DFT results

thermal atomic layer deposition of Ru on Ru(0001) from RuF₅ and H₂O, with RuF₅ dosed first, doses: 10 Pa for 2 s then 100 Pa for 10 s, with 5 s purges
functional: a mean-field microkinetic model on optB88-vdW//rev-vdW-DF2 (worse than guessing on published processes)
remark: this model missed its lab check; no growth of Ru, with solid RuO2 favoured; that may be false, as this functional puts deposition too far uphill; not yet steady
net growth per cycle of ruthenium at a deposition temperature of 100 °C: 0.051 atoms/nm²